First-principles data

EAM (force field) run on CuZr (Cm) (remark: doubtful: it relaxed to a cell whose proportions differ from the given one's by over 8%) finished: average volume per atom = 18.2 Å3/atom
rev-vdW-DF2 run on Ge2SbGaSe5 (P3m1) finished: crystal density = 5.745 g/cm3, average distance from each atom to its closest neighbor = 2.733 Å, a-axis lattice constant = 3.934 Å, lattice parameter c = 15.78 Å, average distance from the Se site to its first coordination shell = 2.798 Å
DFT-PBEsol run on ZrHf2O6 (C222) finished: average electron effective mass = 0.63 m_e
PBE+D3(BJ) run on NbSbBr (P3m1), ε_biax = +1% in the (0001) plane, all other strains zero finished: mean density of states in a window of roughly ±0.2 eV centred on EF = 0.758 states/eV per atom, mean Fermi speed = 3.290 10⁵ m/s, strain energy = 2.503 meV atom⁻¹, mean in-plane stress (negative in compression) = 1.659 GPa
PET-OMat-S (machine-learned potential) run on NaNbCl6, isolated sheet, under an in-plane biaxial strain of +1.5% finished: strain energy = 0.439 meV atom⁻¹, mean normal membrane stress (tension positive) = 0.153 N/m
DFT-PBE run on AlTaO4 (C2/m), +1.5% uniaxial strain along [010] finished: strain energy = 2.185 meV atom⁻¹, axial stress under uniaxial loading (tensile positive) = 4.052 GPa
DFT-r2SCAN run on HfW2CN2 (P3m1), at 6 GPa finished: volume change = -1.766 %
Stillinger-Weber (force field) run on Zn2SSe (P3m1), +1.5% uniaxial strain along [11-20] finished: strain energy = 1.229 meV atom⁻¹, axial stress under uniaxial loading (tensile positive) = 1.245 GPa
DFT (LDA) run on ordered W0.5Mo0.5STe, isolated sheet, under an in-plane biaxial strain of +1% finished: ionization potential = 5.38 eV
r²SCAN+rVV10 run on Sr2ZrNbO6 (P4/mmm) finished: average volume per atom = 13.6 Å3/atom
DFT-PBE run on ordered Na0.5Li0.5I3O8 (P-4), external pressure of 10 GPa finished: computed band gap = 2.67 eV
DFT-HSE06 run on FeNbO2Se2 (P2/m), FM ordering finished: computed band gap = 0.00 eV
DFT-PBE run on ordered Cd0.5Zn0.5Se0.5Te0.5 (R3m), ε_biax = +1.6% in the (0001) plane, all other strains zero finished: average distance from each atom to its closest neighbor = 2.601 Å, shortest Te nearest-neighbour distance = 2.706 Å, maximum first-shell bond length around tellurium = 2.866 Å
DFT-r2SCAN run on AgY2Ge2 (P4/mbm) finished: mean density of states in a window of roughly ±0.2 eV centred on EF = 0.463 states/eV per atom
DFT-PBE run on GaAlNAs (P3m1), +1.5% [0001]/[1-100] shear strain finished: average distance from each atom to its closest neighbor = 2.076 Å, shortest As nearest-neighbour distance = 2.369 Å, maximum first-shell bond length around arsenic = 2.474 Å
DFT (LDA) run on double perovskite Ba2ScNbO6 (Fm-3m), +1.6% biaxial strain in the (001) plane finished: average volume per atom = 13.7 Å3/atom
DFT-PBE run on ordered AlP0.75Sb0.25 (R3m), +1% [0001] uniaxial strain finished: strain energy = 0.908 meV atom⁻¹, axial stress under uniaxial loading (tensile positive) = 1.299 GPa
PET-MAD-S 1.6 (machine-learned potential) run on Hf3Ru3As2P (P-6), -1.5% biaxial strain parallel to (11-20) finished: average volume per atom = 15.4 Å3/atom
SevenNet-l3i5 (machine-learned potential) run on NiPd (R-3m) finished: average volume per atom = 13.4 Å3/atom
DFT (LDA) run on Zn3P2 (Pn-3m), external pressure of 4 GPa finished: mean density of states in a window of roughly ±0.2 eV centred on EF = 0.137 states/eV per atom
DFT-PBE run on RuMn3O8 (Pm), +0.8% uniaxial strain along [100] (remark: not the ground state; doubtful) finished: magnetic moment = 0.58 μB per atom
r²SCAN+rVV10 run on ordered W0.25Mo0.75SSe (P3m1), +2% biaxial strain parallel to (0001) (remark: doubtful: the gap is so narrow that the bands may be inverted) finished: average electron effective mass = 0.55 m_e
DFT-PBEsol run on InAg7O4 (C2/m), ε_biax = +2.25% in the (001) plane, all other strains zero finished: average distance from each atom to its closest neighbor = 2.103 Å, shortest O nearest-neighbour distance = 2.066 Å, maximum first-shell bond length around oxygen = 2.374 Å
DFT (LDA) run on Al3PAs2 (I-4m2), +1.2% [001] uniaxial strain finished: computed direct band gap = 1.752 eV
GFN1-xTB (tight binding) run on Si2CGe (R3m), -1.6% biaxial strain parallel to (0001) finished: mean density of states in a window of roughly ±0.2 eV centred on EF = 0.154 states/eV per atom, mean Fermi speed = 4.339 10⁵ m/s, strain energy = 5.460 meV atom⁻¹, mean in-plane stress (negative in compression) = -3.266 GPa
r²SCAN+rVV10 run on orthorhombic GeS (Pnma) finished: Hill shear modulus = 23.01 GPa, aggregate Young's modulus Y (VRH) = 54.96 GPa, Poisson's ratio νH in the Hill approximation = 0.194
rev-vdW-DF2 run on PbCdSSe (R3m), -1.5% biaxial strain parallel to (0001) finished: direction-averaged hole mass mh (harmonic mean) = 0.475 m_e, strain energy = 3.791 meV atom⁻¹, mean in-plane stress (negative in compression) = -1.538 GPa
r²SCAN+rVV10 run on TiMoSe2Te2 (Pm), external pressure of 1.5 GPa finished: mean density of states in a window of roughly ±0.4 eV centred on EF = 0.581 states/eV per atom
DFT (LDA) run on ordered CoGe0.5Si0.5 (P4/mmm) finished: magnetic moment = 0.24 μB per atom
PBE+SOC run on CuRu3Al2 (P-3m1), on the lattice of NbRu3Al2 finished: computed band gap = 0.00 eV
DFT-r2SCAN run on SrSi2Ge (P4/mmm), external pressure of 0.5 GPa finished: a-axis lattice constant = 4.356 Å, lattice parameter c = 4.371 Å, crystal density = 4.332 g/cm3, average distance from each atom to its closest neighbor = 3.080 Å, mean bond length between the Ge site and its 12 nearest neighbours = 3.084 Å
HSEsol run on Nb2HfMoS4Se4, isolated sheet finished: electron affinity χ = 5.70 eV